- C₃₀H₂₆F₈S₂ (space group P1̄, #2): r2SCAN+rVV10 a-axis hole effective mass 1.4 m_0, hole effective mass at 10° from the normal to the ac plane 5.4 m_0